First-principles data

| formula | symmetry | system | functional | remark | result |
|---|---|---|---|---|---|
| interstitial Be in amorphous Ru72B28 | - | relaxed from the largest voids, mean over sites | r2SCAN meta-GGA | this method missed its lab check; a learned potential made the glass; single hops understate the barrier to diffusion | lowest hopping barrier (single jump) 1.25 eV |
| N on O's site near the interface of Al2O3 on Al0.25Ga0.75N(0001) | - | 2.9 Å into the amorphous Al2O3 from interface 2, the N face, (000-1), of Al0.25Ga0.75N against Al2O3, at a site bonded to 3 Al | HSE06 hybrid DFT | one site in one model; not converged with the cell's size; its depth differs with its charge; this method missed its lab check | disproportionation energy U_eff for 2 D^q → D^(q+1) + D^(q−1), q = +1 -1.46 eV |
| wurtzite AlN | P63mc | Mo on Al's site, charge -1, spin 2, about C1 symmetry, nucleus: Al with 4 N at 1.82 to 1.91 Å, 3.21 Å from the atom with the most spin | DD-PBE0 on HSE06 geometries | - | ²⁷Al quadrupolar coupling constant -5.06 MHz; atomic spin population (Voronoi partitioning) 0.034 electrons |
| InGaZnO4 (amorphous, quench rate = 3 K/ps) | - | O atom (bonded to 3 In and 1 Ga; 2.96 Å from the defect) at an O vacancy holding one H (charge -1; as H on metal; the missing O was bonded to 2 In and 1 Zn; nearest metals In at 1.8 Å, In at 1.9 Å, Zn at 2.2 Å, Ga at 3.3 Å and Zn at 3.5 Å) | r2SCAN meta-GGA | such values missed their lab check; a learned potential made the glass; it may ionize in a larger cell; metals trap two of the electrons, and in HSE06 such forms are almost never as stable as charge +1 | ¹⁷O quadrupole coupling constant (C_Q) -1.82 MHz; asymmetry ηQ of the quadrupole coupling tensor 0.77 |
| hexagonal BN | - | (Si_B + V_B) complex, at the measured lattice, charge -3, spin 1/2, about C1 symmetry, nucleus: N with 2 B at 1.41 to 1.45 Å and 1 Si at 1.71 Å, 1.71 Å from the atom with the most spin | PBEsol on HSE06 geometries | - | a_iso(¹⁴N) 3.88 MHz; axial part b of the ¹⁴N hyperfine interaction (A∥ = a_iso + 2b) 1.69 MHz; atomic spin population (Voronoi partitioning) 0.031 electrons |
| (101) surface of α-cristobalite SiO2 with a single-silanol density of 4.9 nm⁻² | - | C atom (in a molecule with no bond to the surface; bonded to 3 H and Si) of intact adsorbed SiHMe(OEt)2, coverage 0.61 per nm² | PBEsol ΔSCF on r2SCAN+rVV10 geometries | not checked against measurements | core-level C 1s binding-energy shift (relative to C bonded to 3 H and Si in gaseous SiHMe(OEt)2) 0.13 eV |
| amorphous Ga-Zn oxide (Ga:Zn = 1:5) | - | Zn atom (bonded to 3 O; to 4 O without the defect; 2.38 Å from the defect) at an O vacancy holding one H (charge +1; as H on metal; the missing O was bonded to 1 Ga and 3 Zn; nearest metals Zn at 1.9 Å, Ga at 2.0 Å, Zn at 2.0 Å, Zn at 2.4 Å and Zn at 3.1 Å) | LAK on r2SCAN geometries | such values missed their lab check; a learned potential made the glass | ⁶⁷Zn quadrupole coupling C_Q (eQV_zz/h) 47.5 MHz |
| cubic GaAs | - | (As_Ga + O_As) complex, charge 0, spin 1/2, about C3v symmetry, nucleus: As with 3 As at 2.49 Å, part of the defect and with the most spin | DD-PBE0 on HSE06 geometries | this charge is never the stable one; the cell is far too small for this state | arsenic-75 quadrupolar coupling constant CQ -124 MHz; atomic spin population (Voronoi partitioning) 0.065 electrons |